DFT results

| Crystal | Functional | Density of states within about 0.4 eV of the Fermi level [states/eV per atom] | Shear modulus (Hill average) [GPa] | Young's modulus (Hill average) [GPa] | Energy of mixing from Au and Ag in the Fm-3m structure [meV/atom] |
|---|---|---|---|---|---|
| L1₀-ordered AgAu | RPBE | 0.283 | 24.37 | 67.11 | -57.23 |